First-principles data

Q: What does r²SCAN give for alpha-lithium iodate?
A: The mean electron mass is 0.74 m_e.

Task: estimate the GGA-PBEsol result for H6VO3F3 [R3m, rhombohedral] (pressurized to 3 GPa) (remark: doubtful: the gap is so narrow that the bands may be inverted).
Answer: mean electron mass 6.88 m_e